We ran LDA on Ge_{Bi} (next to 1 Al and 3 In) in InAlPBi in Pm, no. 6 (1 in 8) and found that its calculated energy separation between the highest filled and lowest empty states is 0.000 eV.

We ran rSCAN on a sheet of ε-InSe in P-6m2 (1 layer) and found that its hole conductivity effective mass (directional harmonic mean) is 3.456 mₑ.

When Sb_{Te} (site 3 of 3) in Mo4S3Se2Te3 in Cm, no. 8 (1 in 6) is calculated with optB88-vdW (remark: doubtful: it includes the strain energy of another functional's geometry), the energy of substitution is 1.02 eV.

When AlGaIn2P4(010) surface in Cm, no. 8 (10.0 Å film) is calculated with PBEsol, the electron affinity is 4.02 eV.

We ran PBE on neutral Se_{S} (site 2 of 3) in Zn3BeS3Se in P3m1, no. 156 (32-atom cell, from the pure elements) (remark: doubtful: it includes the strain energy of another functional's geometry) and found that its formation energy is 0.48 eV.

When ZnHgMgS3(11-20) surface in P3m1, no. 156 (6.0 Å film) is calculated with PBEsol, the calculated direct band gap is 1.980 eV.

When the (10-10) surface of Mg6S3Te2Se in P31m (6.4 Å film) is calculated with HSE06@PBE, the ionisation energy is 6.41 eV.

We ran r²SCAN+D4 on a free-standing 2D crystal of Ga5In3Se8 (remark: doubtful) and found that its electron affinity is 3.94 eV.